Simulation summary

The (100) surface of TiPd5Cu2 [I4/mmm] (3.9 Å film) was studied in PET-MAD-S 1.6 (machine-learned potential), where its surface energy equals 1.82 J/m².
Within r²SCAN, an aluminum-for-silicon substitution (Al(Si)) in tetragonal Nb4 Si1 Zn1 [P4/mcc] (1 in 4) is found to have a lattice constant a of 6.247 Å, a lattice constant c of 5.113 Å, a mean distance from the doped site to its 10 nearest neighbours of 2.655 Å and a change in volume per atom of 0.790 %.
monoclinic Al1 As1 Ca2 Ge1(010) surface [P2₁/m] (16.9 Å film) was studied in PBEsol+D3(BJ), where its calculated band gap equals 0.52 eV.
Within HSE, a (010) film of RuIrCo3 (about 7 Å thick (on the ordered crystal's own axes), with Mn for the outermost Co) (remark: doubtful) is found to have a work function of 4.14 eV.
Within r²SCAN, tetragonal Cu4 Ni1(101) surface [I4/mmm] (7.4 Å film) is found to have a density of states within about 0.2 eV of the Fermi level of 0.617 states/eV per atom.
Within r2SCAN+D3(BJ)-ATM, As substituting for S in KInS [Cmcm] (1 in 12) is found to have a calculated gap between filled and empty levels of 0.000 eV.
Within r²SCAN, a neutral missing tin atom (v(Sn)) in hexagonal Nb1 Ni1 Sn1 [P6₃/mmc] (36-atom cell, from the pure elements) is found to have a formation energy of 2.46 eV.
Within GGA-PBEsol, a neutral Al vacancy (site 1 of 4) in Al7P2As5 [I-4m2] (70-atom cell) (remark: doubtful: the moment doesn't fit the electron count, so bands are partly filled on this k-mesh) is found to have a net spin moment of the cell of 2.75 μB and a largest spin moment on one atom of 0.252 μB.
A rhodium-for-niobium substitution (Rh(Nb)) in cubic Laves phase NbCo₂ (1 in 8) was studied in LDA (remark: doubtful: it includes the strain energy of another functional's geometry), where its substitution energy equals 1.34 eV.
The (001) surface of HfZr2Cr2N5 [C2/m] (9.8 Å film) was studied in HSE, where its density of states within about 0.2 eV of the Fermi level equals 0.144 states/eV per atom and its spin polarisation near the Fermi level equals -9.86 %.
Sb substituting for Se (site 2 of 2) in SeS [P212121] (1 in 16) was studied in vdW-DF2, where its net spin moment of the cell equals 0.998 μB and its largest spin moment on one atom equals 0.256 μB.
orthorhombic YFeO₃(100) surface [Pnma] (8.3 Å film) was studied in GGA-PBEsol, where its net magnetic moment equals 0.59 μB per atom.